We ran HSE06 on hexagonal La2PtCuGe2 in P-6m2, #187 and found that its K0 is 89 GPa.

When Ti2Rh2SbAs in P-4m2 is calculated with GGA-PBEsol, the K0 is 164 GPa.

We ran rigid-ion Morse (force field) on rhombohedral ScZn3AlO6 in R3m, #160 and found that its K0 is 181 GPa.

We ran GGA-PBEsol on monoclinic Na2YScS4 in P2/m, #10 and found that its K0 is 52 GPa.

We ran GGA-PBEsol on trigonal K6OPo2 in P-3m1, #164 and found that its K0 is 16 GPa.

When tetragonal Nb3Ru in P4/mmm, #123 is calculated with r²SCAN, the K0 is 215 GPa.

When rhombohedral NaLiTiTeO6 in R3, #146 is calculated with MACE-MPA-0 (machine-learned potential), the K0 is 48 GPa.

When monoclinic Ag2CdGeSe2Te2 in C2, #5 is calculated with GGA-PBEsol, the K0 is 47 GPa.

When monoclinic CdMgSSe in Cm, #8 is calculated with PET-OMat-S (machine-learned potential), the K0 is 48 GPa.

We ran MACE-MPA-0 (machine-learned potential) on CuTiP2 in P4/nmm and found that its K0 is 136 GPa.

When In3Ga4P4As3 in R3m is calculated with PET-MAD-S 1.6 (machine-learned potential), the K0 is 66 GPa.

When AgZn3InSe5 in P1 is calculated with MACE-MPA-0 (machine-learned potential), the K0 is 50 GPa.